Calculated properties

compound, symmetry, system, method, remark, result
TaNbMo₄P₆, "P6̄m2, no. 187", "neutral Mo-on-Nb antisite defect (Mo_Nb), 48-atom cell", r2SCAN, -, "near-Fermi-level density of states (DOS, window half-width ≈ 0.4 eV) 0.416 states/eV per atom"
LaRhGeO, "P4/nmm, no. 129", "(100) slab, 6.2 Å film", PBEsol+DMFT, -, largest persistent d-electron local moment in the paramagnet 0.037 μ_B; largest instantaneous d-shell moment m_inst 1.201 μ_B; quasiparticle mass enhancement 1/Z 1.045
ZnTe, -, "(110) slab, 4.3 Å film", r2SCAN, -, avg. NN distance rNN 2.568 Å; separation of the film's two opposite outermost atomic planes 2.597 Å; closest atom–atom distance 2.568 Å
NiCu₂Al, "I4̄m2, no. 119", "(100) slab, 5.4 Å film", LDA, -, specific surface energy 2.44 J/m²
Zr₄ZnInC₂, "P6̄m2, no. 187", "(112̄0) slab, 5.0 Å film", r2SCAN, -, avg. NN distance rNN 2.343 Å; separation of the film's two opposite outermost atomic planes 3.228 Å; closest atom–atom distance 2.148 Å
HfTiSnS₆, "Cm, no. 8", -, rVV10, without LO-TO splitting, highest Γ-point phonon frequency 338 cm-1
MoAlN₂, "P3m1, no. 156", "(112̄0) slab, 4.5 Å film", HSE06, -, electron work function 3.26 eV
MgLaAu4Zn2, R-3m, "neutral Mg vacancy, 32-atom cell, from the pure elements", PET-OMAD-S (machine-learned potential), -, E_form 1.38 eV